Crystal; Case; Method; Remark; Change in oxygen K-edge X-ray absorption onset energy from that of the same atom without the defect [eV]; E_centroid(with defect) − E_centroid(without defect) for the same atom's O K-edge absorption [eV]
low-density a-InGaZnO4 (ρ = 4.75 g/cm³); "O atom (of a hydroxyl; neighbours Zn at 2.02 Å (which has 4 O), Zn at 2.12 Å (4 O), In at 2.15 Å (5 O); H at 0.978 Å; 0.98 Å from the defect) at interstitial H (charge +1; as a hydroxyl; nearest metals Zn at 2.3 Å, Zn at 2.4 Å, In at 2.6 Å, Zn at 2.7 Å and Ga at 2.9 Å)"; r2SCAN with a full core hole; "such values missed their lab check; a learned potential made the glass"; 2.42; 0.98